According to RPBE, a Ga dangling bond (backed by two As and one O) near the interface of Al2O3 on Ga-terminated GaAs(001) (0.8 Å into the GaAs from interface 1, the upper cation-terminated (001) face of GaAs against Al2O3, total charge 0, reaction: Ga• + H2O → Ga-OH + H) (remark: one path at one site in one model; the released atom ends up bonded, not free; an end point may not be fully relaxed; the products have a lower arrangement; not checked against measurements) has a formation energy of the final state from the neutral dangling bond and gas-phase H2O of 0.86 eV.